Computed values

bare a-InGaZnO<sub>4</sub> surface, surface Zn atom (bonded to 3 O, and to O of the adsorbate; 1.5 Å below the adsorbate-free surface's top heavy atom) beside intact adsorbed CO2, areal coverage of 0.86 per square nanometer / HSE06 ΔSCF on r2SCAN+rVV10 geometries (remark: its lab check passed, but had no case like this; one small patch, and a learned potential made the glass; its calibration, in a metal, may not carry over; a bond of the surface opens) / Zn 2p3/2 core-electron binding energy (CEBE) from the adsorbate-free substrate's vacuum level on a scale anchored to one measured line: 1027.63 eV